DFT results

formula & case & functional & remark & quadrupole coupling C_Q of ⁶⁷Zn [MHz] & field-gradient asymmetry η \\
\hline
amorphous InGaZnO4 & Zn atom (bonded to 4 O; 2.63 Å from the defect) at an O vacancy (charge +2; the missing O was bonded to 1 Ga and 3 Zn; nearest metals Zn at 2.1 Å, Zn at 2.6 Å, Zn at 2.7 Å, Ga at 2.9 Å and In at 3.5 Å) & DFT (r2SCAN) & such values missed their lab check; a learned potential made the glass & -32.0 & 0.44 \\